DFT results

TaBiO4 (space group P-1), Ru_Bi defect (site 2 of 2), 1/4 substitution by DFT (LDA) => total magnetization of the cell 3 Bohr magnetons, maximum atom-resolved spin moment 2.154 Bohr magnetons
Mg4Au3Cu (space group R-3m), Ga substituting for Au (14-fold site), 1 in 12 by DFT-PBEsol => electronic density of states near the Fermi level (within about 0.4 eV) 0.299 states/eV per atom